Computed values

perovskite SrTiO3 with 1 Mg for Sr in 4 formula units, stress-free, space group Pm, pseudocubic axes a ≤ b ≤ c by r2SCAN+rVV10 (remark: not checked against measurements; omits the quantum motion that keeps real SrTiO3 non-polar; includes local shifts around the defects) => mean polar off-centring of titanium along the a axis 0.066 angstrom, average b-axis polar displacement of titanium atoms 0.000 angstrom, average c-axis polar displacement of titanium atoms 0.217 angstrom
Si in Fd-3m, ordered Bi-for-Si substitution (1 per 16 Si sites), charge-neutral Si₁₅Bi cell with F-43m symmetry, under [111] uniaxial tensile stress, remaining stresses zero by RPBE => tensile Cauchy stress σ at a strain of 1% 1.19 GPa, tensile Cauchy stress σ at a strain of 2.5% 3.00 GPa, tensile Cauchy stress σ at a strain of 5% 6.12 GPa, tensile Cauchy stress σ at a strain of 7.5% 9.01 GPa, tensile Cauchy stress σ at a strain of 10% 11.3 GPa, tensile Cauchy stress σ at a strain of 12.5% 12.7 GPa
amorphous InGaZnO_x (In/Ga/Zn molar ratio 2/1/3), O atom (bonded to 1 In and 3 Zn; 3.35 Å from the defect) at interstitial H (charge +1; as a hydroxyl; nearest metals Zn at 2.3 Å, In at 2.3 Å, Zn at 2.4 Å, Ga at 2.7 Å and Zn at 3.0 Å) by HSE06 on r2SCAN geometries (remark: such values missed their lab check; a learned potential made the glass) => ¹⁷O C_Q -1.67 MHz
CNH on N/Ti-terminated TiN(100) by rev-vdW-DF2 (remark: this method missed its lab check) => E_form (ref. CH₄(g), NH₃(g), H₂(g)) 2.77 eV
loss of a single I ligand (Al(acac)I2* → Al(acac)I* + I*) on Al₃Sc(111) with mixed Al/Sc termination, acac: acetylacetonate by harmonic transition-state theory on rev-vdW-DF2 (remark: this method missed its lab check on barriers) => log10 k_fwd (s⁻¹) at 200 °C 10.9, log10 k_fwd (s⁻¹) at 300 °C 11.2, log10 k_fwd (s⁻¹) at 400 °C 11.4, log10 of the reverse rate coefficient in s⁻¹ per surface site at 300 °C, for unit coverages of the reacting species 10.7, log10 of the reactive sticking coefficient at 300 °C 0.0
amorphous InGaZnO₄ (a-InGaZnO₄), O atom (bonded to 2 Ga and 2 Zn at 1.96 to 2.09 Å), quenched sample no. 6, free of defects by LAK on r2SCAN geometries (remark: such values missed their lab check; a learned potential made the glass) => ¹⁷O C_Q 3.68 MHz
aqueous complexation of [Cu(H₂O)₄]⁺ by C₂O₄²⁻ yielding [Cu(C₂O₄)(H₂O)]⁻ + 3 H₂O, ligand, in any protonation state: oxalate by r2SCAN-D4/SMD//B3LYP-D4 with no outer waters (remark: the same calculation in ωB97M-V/SMD missed its lab check; the method's mean absolute error on like measurements is 8.8 log units) => log K for binding at 25 °C 11.5
gaseous (COF)2⁺, doublet, cation of: oxalyl fluoride by ωB97X-D3(BJ) => zero-point energy 0.600 eV, harmonic wavenumber of the lowest-frequency vibration 33 cm⁻¹, largest harmonic wavenumber 1970 cm⁻¹
the gas-phase dissociative ionization e⁻ + HfCpCl → HfCl⁺ + Cp + 2 e⁻ by r2SCAN-D4//ωB97X-D3(BJ) (remark: not checked against measurements; a ground state's spin is unsure) => thermochemical onset at 0 K 11.55 eV
Ru(0001) with one hcp-bound O atom per four top-layer Ru atoms (2×2 periodicity), C atom (bonded to H and 2 N) of intact adsorbed imidazole, areal coverage of 0.99 per square nanometer by PBEsol ΔSCF on r2SCAN+rVV10 geometries (remark: its lab check passed, but had no case like this) => EB(C 1s) (EF = 0, calibrated to one experimental line) 285.96 eV
Ge-alloyed W(110), with a top-layer Ge fraction of 0.25 by r2SCAN+rVV10 (remark: the added element's arrangement is assumed) => surface d-band centre of W, referenced to the Fermi energy -0.05 eV
polar orthorhombic (Pca21) HfO2 with Y on 6.25% of the cation sites and Nb on 6.25% of the cation sites, (001) film at -2% biaxial strain, one quasi-random Hf28Y2Nb2O64 cell by HSE06 on r2SCAN+rVV10 geometries (remark: not checked against measurements) => computed bandgap (counting any defect levels) 4.69 eV
HfSiO4 in I41/amd, vacancy of O next to interstitial H, charge -1, C1 symmetry, local vibrational mode: the highest of 2 by r²SCAN => harmonic vibrational frequency 1529 cm⁻¹
β-Ga2O3 in C2/m, Nb on Ga's site, in its lowest form at each charge by HSE06 (remark: not checked against measurements) => defect relaxation volume in charge state +1 at EF = E_VBM 6.1 Å^3, Ω_rel for q = +1 with EF at the conduction-band minimum 13.5 Å^3
gas-phase electron–AsHI collision process yielding the AsI⁺ fragment ion, a neutral H atom and 2 free electrons by CCSD(T)//ωB97X-D3(BJ) (remark: not checked against measurements) => thermochemical onset at 0 K 11.10 eV
bare molybdenum(110), reaction [C4H9S]* + TaCl5 → Cl* + [C4H9S]TaCl4* at a full inhibitor layer of butanethiol (bound by BuSH → C4H9S* + ½ H2; 5.9 per nm²), less one molecule per cell,, surface cell area 1.54 nm² by optB88-vdW//r2SCAN+rVV10 (remark: not checked against measurements; the top may be a constrained point on the way into the layer) => apparent activation energy relative to the separated reactants 0.58 eV
LiTaO3 in R3c, LiNbO3-type structure, in shear on (0001) along [2-1-10], other stresses relaxed by r²SCAN => shear force per unit deformed area at 15.8% shear strain 9.35 GPa, shear force per unit deformed area at 17.5% shear strain 8.67 GPa
aqueous cleavage of the B-N bond of B(OH)2-NHB(NH2)2 (a cluster model of boron nitride) by HF with H3O⁺, associative mechanism, 3 additional explicit waters, preformed etchant complex at 1 mol/L by PBE0-D3(BJ)/SMD//B3LYP-D4 (remark: this method missed its lab check; the change with temperature is unreliable) => decadic logarithm of the Eyring–Polanyi rate per bond in s⁻¹ at 80 °C with the pre-formed etchant complex at 1 mol dm⁻³ 6.1
Ni in place of one Si atom 0.6 Å below the Ni-terminated δ-Ni2Si(100) surface, axis convention b < a < c by RPBE on rescaled rev-vdW-DF2 geometries (remark: the same calculation in rev-vdW-DF2 missed its lab check on pure metals) => segregation energy E_seg with respect to the same type of site at a depth of 3.5 Å (negative if this site is favoured) 0.26 eV
zinc-blende GaSb in F-43m, indium atom occupying a gallium lattice site (InGa), uncharged defects at 1E20/cm3, 300 K, relaxation-time approx. by HSE06 (partly with r2SCAN force constants) + T-matrix and Boltzmann transport (remark: the same calculation in r2SCAN missed its lab check) => frequency at which the cumulative κL reaches 50% of its total 1.1 THz, MFP at the 50% point of the phonon thermal conductivity accumulation function 640 nm
aqueous [Fe(NH2OH)2(H2O)4]³⁺, octahedral, sextet, ligand bound by 2 O on N, protonated at amine N ×2; ligand, in any protonation state: hydroxylamine by ωB97M-V/SMD//B3LYP-D4 with 12 explicit outer waters => Σq_IAO(outer H2O) 0.74 e
bare AlN(10-10), Cl atom (in CH3AlCl; bonded to Al, and to Al of the surface) of reacted AlMe2Cl (split into CH3AlCl (on Al and N) and CH3 (on Al)), coverage 1.08 per nm² by PBEsol ΔSCF on r2SCAN+rVV10 geometries (remark: its lab check passed, but had no case like this; other products may be lower) => Cl 2p3/2 binding energy (referenced to the vacuum level of the adsorbate-free surface, calibrated to one measured line) 204.72 eV
alpha-GaN, silicon-vacancy pair (SiGa–VGa), charge -2, atom: N with 3 Ga at 1.84 to 1.85 Å, 2.1 Å from the defect by r2SCAN ΔSCF (remark: such values missed their lab check) => N 1s core-electron binding energy shift (ΔCEBE) relative to the pristine lattice -2.19 eV, N 1s initial-state CLS vs. defect-free bulk -2.25 eV, final-state contribution to the N 1s core-level shift relative to the perfect crystal 0.06 eV
hexagonal Co in P6₃/mmc, free-standing (0001) nanofilm (thickness 2.97 nm), 15 monolayers, 300 K, transport along [11-20], projected onto atomic spheres by PBEsol => G_layer/G_total (ballistic, layer 1 from the top) 7.6 %, G_layer/G_total (ballistic, layer 2 from the top) 5.7 %, G_layer/G_total (ballistic, layer 3 from the top) 7.3 %, G_layer/G_total (ballistic, layer 4 from the top) 6.3 %, G_layer/G_total (ballistic, layer 5 from the top) 6.7 %, G_layer/G_total (ballistic, layer 6 from the top) 6.4 %
gas-phase reaction WF5(OiPr) → WF5 + OiPr by PBE0-D3(BJ) (remark: not checked against measurements) => BDE_298 379.8 kJ mol⁻¹, entropy of reaction, ΔS_rxn (T = 298 K, P = 1 bar) 197 J/(mol K)
polar o-Hf₀.₅Zr₀.₅O₂ with 6.25% of the cations replaced by Ti, ε = +3% (biaxial), (111) film, Hf₁₅Zr₁₅Ti₂O₆₄ SQS supercell, uniform P reversal along the tetragonal-mediated path by r2SCAN+rVV10 (remark: this method missed its lab check; real films switch at far lower fields) => forward intrinsic coercive field (maximum-slope estimate from the switching path) 8.2 MV/cm, intrinsic coercive field from max. dE/dP along the path, backward switching 5.9 MV/cm
metathesis reaction MoCl₅ + SiH₂I₂ → MoCl₄I + SiH₂ClI in the gas phase by PBE0-D3(BJ)//ωB97X-D3(BJ) (remark: not checked against measurements) => activation enthalpy at 298 K relative to the separated reactants on the doublet surface 48.2 kJ mol⁻¹
the aqueous cleavage of the Si-Si bond of SiH2-SiH2 in the ring SiH2(SiH2)3 (a cluster model of amorphous silicon) by F⁻, 3 further explicit waters, etchant at 1 mol/L, associative path by ωB97M-V/C-PCM//B3LYP-D4 (remark: this method missed its lab check) => Gibbs free energy barrier at 25 °C (largest rise from the reactants or any preceding minimum) 46.6 kJ mol⁻¹, per-bond log10 TST rate (rate in s⁻¹) for 1 M etchant at T = 25 °C 4.6
TiO₂ in the rutile structure, (110) film clamped to the lattice of RhO2, space group Cmm2, the ideal rutile cell's axes a ≤ b by LDA (remark: the same calculation in PBEsol on the r2SCAN+rVV10 structure missed its lab check) => high-frequency dielectric constant along a 7.65, high-frequency dielectric constant along b 7.65, optical dielectric constant along the c axis 8.22
unsupported 6-cation-layer HfO₂ (001) slab cleaved from the monoclinic P21/c phase, 2×1 cell, bare, doped with 2 N for O and 1 O vacancy per 53 Å² cell, dopants in the second cation layer by PBEsol on r2SCAN+rVV10 geometries (remark: the same calculation in r2SCAN+rVV10 missed its lab check) => E_seg relative to the film center (negative favors segregation) -0.019 eV per N
S at the coincidence-lattice interface between Cu(111) and Si-terminated 3C-SiC(111), A = 0.72 nm² per solute, coincidence lattice of 13:9 surface meshes, azimuthal rotation 13.9°, SiC strained by -1.4% and -1.4% by RPBE (remark: not checked against measurements; an idealized interface, with no sites tried inside the SiC) => E_seg at the most favorable segregation site, relative to a substitutional site in bulk Cu (negative if bound) -1.27 eV
m-ZrO₂(-111) hydroxylated with 4.5 bridging OH nm⁻², reaction [C2H5O]* + HfCl4 → Cl* + [C2H5O]HfCl3 at a full inhibitor layer of ethanol (bound by EtOH + OH* → C2H5O* + H2O; 4.5 per nm²), less one molecule per cell,, surface cell area 1.33 nm² by r2SCAN+rVV10 (remark: not checked against measurements) => net reaction energy with reactants and products at infinite separation -0.22 eV